Simulation summary

Q: What does r2SCAN+rVV10 give for monoclinic C₁₂H₁₆CaK₂N₁₂O₁₆ [C2/m]?
A: The mean Bader charge (K) is 0.91 e, the mean Bader charge (Ca) is 1.65 e, the mean Bader charge (C) is 1.97 e, the mean Bader charge (O) is -1.27 e, the mean Bader charge (N) is -1.35 e and the mean Bader charge (H) is 0.58 e.

Task: estimate the r2SCAN result for monoclinic ScCuEuS₃ [P2₁/m].
Answer: magnetic moment 0.00 μB per atom

Task: estimate the r2SCAN result for tetragonal RhTiHf₂ [P4/mmm].
Answer: elastic constant (C11) 232 GPa, elastic constant (C12) 103 GPa, elastic constant (C13) 102 GPa, elastic constant (C33) 209 GPa, elastic constant (C44) 59.9 GPa and elastic constant (C66) 73.3 GPa

Task: estimate the r2SCAN result for orthorhombic CuNiCoHf [Pmmm].
Answer: field gradient Vzz (Cu) -1.87 ×10²¹ V/m², field gradient's asymmetry (Cu) 0.91, quadrupole coupling size (Cu) 9.93 MHz and highest NQR line (Cu) 5.61 MHz